First-principles data

Zn2SSe (space group R3m) was studied in PBE, where its atomic volume equals 21.9 Å3/atom.

Within PBE, Sn5STe4 (space group I4/mmm) (-0.5% biaxial strain in the (001) plane) is found to have an atomic volume of 31.2 Å3/atom.